formula	space group	case	method	remark	result
nitrided SiO2 on Si(001)	-	Si atom (bonded to 1 O at 1.63 Å, 1 F at 1.64 Å and 2 Si at 2.33 to 2.34 Å; bonded to the added F; 1.3 Å into the Si from the interface) at a regular Si-Si bond with added 2 F (charge 0; 1.3 Å into the Si from the interface) in a stack	HSE06 ΔSCF	atoms' shifts narrowly missed their lab check; one small model of the interface; the frozen core made Si's shifts 12% too large in test molecules	core-level Si 2p binding-energy shift (relative to the mean line inside the Si without the defect) 2.13 eV
amorphous SiO2 with a surface OH density of 4.1 nm⁻²	-	band of the O-H stretch of OH bonded to Si (2 modes per cell), A_cell = 1.5 nm²	HSE06-D3(BJ)	such values missed their lab check in r2SCAN+rVV10; one small patch, and a learned potential made the glass	harmonic wavenumber (intensity-weighted mean) 3901 cm-1
a-HfO2 (6.7 OH/nm²)	-	reaction O-H* + Hf(MeCp)2Me2 → O-Hf(MeCp)2Me* + CH4 (Hf(MeCp)2Me2 = dimethylbis(methylcyclopentadienyl)hafnium) at a full inhibitor layer of (dimethylamino)trimethylsilane (bound by SiMe3(NMe2) + H* → SiC3H9* + C2H7N; 2.5 per nm²), slab cell with a surface area of 1.19 nm²	rev-vdW-DF2//r2SCAN+rVV10	not checked against measurements; a surface atom is drawn up, over an unknown barrier; one patch of a glass that a learned potential made	reaction energy (from the separated reactants to the adsorbed products) -0.97 eV; reaction energy (from the separated reactants to the separated products) -0.73 eV
alpha-tin monoxide	-	chlorine-on-oxygen substitution	r2SCAN+rVV10	-	Bader charge of the Cl atom (defect charge +1) -0.69 e
zinc-blende InP	F-43m	Ca on In's site, with the pure elements as reservoirs	rev-vdW-DF2 with HSE06 band edges	not checked against measurements	formation energy with Fermi level in mid gap -0.38 eV; most stable charge with Fermi level in mid gap -1 e
subsurface interstitial B in stepped Mo(321)	-	B coverage of 1.8 atoms/nm², most favorable site at most 2.15 Å beneath the surface	rev-vdW-DF2	-	height of B above the clean surface's top atoms -2.51 Å; distance from B to the nearest Mo 2.03 Å; Bader charge of B -0.85 e
clean TiN(100)	-	SiH2I2 adsorbed on a full inhibitor layer of butanethiol (bound by BuSH → C4H9S* + ½ H2; 5.6 per nm²), less one molecule per cell,, slab cell with a surface area of 1.78 nm²	rev-vdW-DF2//r2SCAN+rVV10	not checked against measurements; the reference layer relaxed to a lower form	molecular adsorption energy (negative if bound) -0.38 eV
V_OH defect (one H inside an O vacancy) in a-In-Ga-Zn-O with In:Ga:Zn = 3:1:1	-	defect charge +1, H bridging Ga and In at 1.56 and 2.23 Å respectively, H to nearest O 2.56 Å	r²SCAN	a learned potential made the glass; this method's wavenumbers just missed their lab check	highest harmonic wavenumber of H 1942 cm-1; Bader charge of H -0.45 e